Calculated properties

With r2SCAN + Landauer transport, we obtain for the (1̄ 1 11)/(7̄ 7 5) asymmetric tilt boundary of fcc copper with a 55.9° rotation around the common [110] axis (remark: this method missed its lab check; a lower structure may exist; a form of nearly equal energy has another resistance) an areal resistance of 0.135 fΩ m², an electron reflection coefficient R (mean) of 13.2 % and a Landauer conductance per unit area of 0.9712 ×10¹⁵ S/m².